Calculated properties

Compound  Space group  Theory  Result
rhombohedral Rb₃K₃CoF₈  R-3m  HSE06  calculated band gap 4.3 eV
orthorhombic ZnSnP₁₄  Pnma  r²SCAN  electron density of states mass 2.9 m_e; effective density of conduction states at 300 K 1.3e+20 per cm³; distance to the next conduction band 0.00 eV; hole mass 1.5 m_e; hole density of states mass 1.8 m_e; effective density of valence states at 300 K 6e+19 per cm³
tetragonal LaRhPN  P4/nmm  r²SCAN  nearest neighbours (P–N) 1.68 Å; nearest neighbours (Rh–P) 2.35 Å; nearest neighbours (La–N) 2.47 Å
tetragonal La₂CoAgN  P4/mmm  r²SCAN  elastic constant (C11) 153 GPa; elastic constant (C12) 48.5 GPa; elastic constant (C13) 51.8 GPa; elastic constant (C33) 224 GPa; elastic constant (C44) 30.3 GPa; elastic constant (C66) 30.3 GPa
trigonal NaSnVCl₆  P-31c  r²SCAN+U+rVV10  electrons per atom (filled shells, Sn 5s) 1.9; band centre from the valence band top (filled shells, Sn 5s) -4.70 eV; electrons per atom (filled shells, Sn 5p) 1.3; electrons per atom (filled shells, V 3d) 3.4; band centre from the valence band top (filled shells, V 3d) -2.27 eV; electrons per atom (filled shells, Cl 3p) 5.5
tetragonal CsReO₂F₄  P-42₁m  r²SCAN+rVV10  energy above hull 55 meV/atom; cohesive energy 4.70 eV/atom; density 3.96 g/cm³; formation energy with spin-orbit coupling -2.434 eV/atom
monoclinic Na₃CrV₂S₆  C2/m  r²SCAN  effective density of valence states at 300 K 1.2e+20 per cm³; distance to the next valence band of its spin 0.12 eV; distance to the valence top of the other spin 0.72 eV
orthorhombic BaAgSi  Immm  r²SCAN  interband ε2 (0.5 eV) 21; interband ε2 (0.75 eV) 20; interband ε2 (1 eV) 23; interband ε2 (1.25 eV) 16; interband ε2 (1.5 eV) 17; interband ε2 (2 eV) 8.3